DFT results

## rubidium cadmium rhodium fluoride (RbCdRhF6) [Imma]
r²SCAN results
theoretical energy gap: 1.58 eV

## C44H28LiN4 [P-1]
HSE06 results
theoretical energy gap: 0.81 eV

## intermetallic Sc2MnNiGa4 [Amm2]
r²SCAN results
theoretical energy gap: 0.00 eV

## intermetallic Ba3Ag9Zn2 [Immm]
r²SCAN results
theoretical energy gap: 0.00 eV

## manganese vanadium bromide (Mn2VBr6) [C2/m]
HSE06 results
theoretical energy gap: 3.55 eV

## ScGaAl2S6 [C2/c]
HSE06 results
theoretical energy gap: 2.20 eV

## cubic potassium hexahydridosilicate
HSE06 results
theoretical energy gap: 3.11 eV

## zirconium ruthenium antimonide (Zr5RuSb2) [I4/mcm]
r²SCAN results
theoretical energy gap: 0.00 eV

## lanthanum silver copper fluoride (LaAgCu2F8) [I-4]
HSE06 results
theoretical energy gap: 3.75 eV

## AcCmV2O8 [I-4m2]
r²SCAN results
theoretical energy gap: 2.90 eV

## TiTaGeC [P63mc]
r²SCAN results
theoretical energy gap: 0.00 eV

## strontium indium chloride (SrIn2Cl4) [C2/m]
HSE06 results
theoretical energy gap: 3.32 eV

## C11H8Cl2N2OS [P-1]
HSE06 results
theoretical energy gap: 4.47 eV

## BaBe2(PO4)2 [P-3m1]
HSE06 results
theoretical energy gap: 6.85 eV

## barium bismuth sulfide (Ba7BiS5) [Cmcm]
HSE06 results
theoretical energy gap: 0.00 eV

## strontium calcium tin selenide (Sr2CaSnSe4) [P2/m]
HSE06 results
theoretical energy gap: 2.33 eV